Computed values

formula, symmetry, theory, remark, hole mass (harmonic mean over directions) [m_e]
GaAlSe₃, C2/m, PBEsol+D3(BJ), doubtful: the gap is so narrow that the bands may be inverted, 0.385
ordered MgSn₀.₅Si₀.₅O₃, R3, r²SCAN+rVV10, doubtful, 2.025